First-principles data

At the DFT (PBEsol) level, a slab model of the (010) surface of silver aluminum fluoride Ag$_2$AlF$_5$ (ca. 14 Å thick, in the ordered crystal's own setting) shows a lattice constant a of 3.697 Å, a b-axis length of 9.898 Å, an avg. NN distance r$_{NN}$ of 1.937 Å and an out-of-plane distance between the outermost atoms of 13.47 Å.
At the PET-OMat-S (machine-learned potential) level, the Sb$_{\mathrm{Sn}}$ defect (3-fold site) in Ge$_2$SSn$_2$Te$_3$ in R3m (substituted fraction x = 1/8) shows a ΔE$_{sub}$ of 0.8 eV.
At the PET-OMAD-S (machine-learned potential) level, the neutral v$_{\mathrm{Cu}}$ defect in Pt$_8$PdCu$_2$ intermetallic in P$\bar{1}$ (supercell size: 33 atoms, reference: pure elements) shows an energy of formation of 1.4 eV.
At the DFT (PBEsol) level, the Fe$_{\mathrm{Rh}}$ defect in Ca$_4$RhAg$_3$ intermetallic in R$\bar{3}$m (substituted fraction x = 1/4) shows a N(E) within ~0.4 eV of E$_F$ of 0.641 states/eV per atom, a spin polarization around the Fermi energy of -17.96 % and a highest spin moment of any atom of 2.715 μ_B.
According to DFT (PBEsol), Lu$_2$Na$_2$OS$_3$ in C2 (remark: doubtful: the cell's symmetry or starting geometry may have kept it from a lower structure) has an atomic volume of 19 Å^3/atom.
According to DFT (PBEsol), the (001) surface plane of AsAuTe in C2/m (11.8 Å slab) has a specific surface energy of 0.5 J/m^2.
According to hybrid DFT (HSE06), Pd substituting for Rh (next to 1 Co and 6 La) in La6Rh2CoPt in R3 (1 in 8) has a ΔE$_{sub}$ of 0.2 eV.
According to hybrid DFT (HSE06), a neutral Na vacancy in Na2BaSiSe4 in I-42m (32-atom cell) has a calculated width of the largest electronic gap close to E$_F$ of 3.005 eV and a calculated E$_{LUMO}$ − E$_{HOMO}$ of 0.000 eV.